Simulation summary

1. La₃Ni₇Si₄ (space group C2/m, monoclinic): r2SCAN mean atoms-in-molecules (AIM) basin volume for La 21.2 Å^3, mean atoms-in-molecules (AIM) basin volume for Ni 14.3 Å^3, mean atoms-in-molecules (AIM) basin volume for Si 16.4 Å^3
2. Tl2GaF8 (space group C2/m): r2SCAN imaginary dielectric function ε_2 (interband only) at 0.5 eV 4.0, imaginary dielectric function ε_2 (interband only) at 0.75 eV 7.9, imaginary dielectric function ε_2 (interband only) at 1 eV 2.0, imaginary dielectric function ε_2 (interband only) at 1.25 eV 0.53, imaginary dielectric function ε_2 (interband only) at 1.5 eV 0.17, imaginary dielectric function ε_2 (interband only) at 2 eV 0.02
3. Mo₂Pt₆Rh (space group C2/m, monoclinic): r2SCAN imaginary dielectric function ε_2 (interband only) at 0.5 eV 109, imaginary dielectric function ε_2 (interband only) at 0.75 eV 79, imaginary dielectric function ε_2 (interband only) at 1 eV 65, imaginary dielectric function ε_2 (interband only) at 1.25 eV 61, imaginary dielectric function ε_2 (interband only) at 1.5 eV 58, imaginary dielectric function ε_2 (interband only) at 2 eV 53
4. LiRhPtGa (space group F-43m): r2SCAN ΔE_f -0.73 eV per atom
5. C₂InNb₄S (space group P6̄m2, hexagonal): r2SCAN volume-normalised absorption cross-section of a small spherical particle in water over 400–700 nm 15 μm²/μm³, volume-normalised absorption cross-section of a small spherical particle in water over 700–1350 nm 5.5 μm²/μm³
6. Cl₆LaRb₃ (space group R3̄, rhombohedral): r2SCAN+rVV10 electron density-of-states effective mass 35 m_e, electron effective density of states (Nc) at 300 K 5.3e+21 per cm³, energy offset of the second conduction band from the first 0.07 eV, effective mass of a hole (m*_h) 14 m_e, valence band DOS mass 17 m_e, valence band effective density of states N_v at 300 K 1.7e+21 per cm³
7. Ti3InC (space group Cmcm): r2SCAN ΔE_f -0.61 eV per atom
8. YBe2B4O8(BO3) (space group Pna21): r2SCAN + spin-orbit coupling electronic band gap at the r2SCAN+SOC level 6.00 eV